Calculated properties

At the MACE-MPA-0 (machine-learned potential) level, tetragonal AlGaPbTe4 in P4/nbm, no. 125 (remark: without LO-TO splitting) shows an ω_max(Γ) of 294 cm⁻¹.
At the HSE06 level, orthorhombic CdTe2Zn in Pmm2, no. 25 (remark: without LO-TO splitting) shows an ω_max(Γ) of 189 cm⁻¹.
According to HSE06, rock-salt hafnium mononitride (+1.8% shear strain between [001] and [110]) (remark: without LO-TO splitting) has an ω_max(Γ) of 510 cm⁻¹.
At the HSE06 level, monoclinic lead dichloride in P21/m, no. 11 (remark: without LO-TO splitting) shows an ω_max(Γ) of 190 cm⁻¹.